First-principles data

crystal; symmetry; system; method; ionization energy [eV]
NaLiO2; No. 194; (11-20)-oriented surface, 4.9 Å film; WC; 3.20